1. α-Al₂O₃ (space group No. 167), defect pair of carbon on the aluminum site and silicon on the aluminum site, q = +1, point group C3: r²SCAN average C–O bond length over 3 bonds to the defect C 1.400 Å, average Si–O bond length over 3 bonds to the defect Si 1.762 Å, net spin magnetic moment 1 μ_B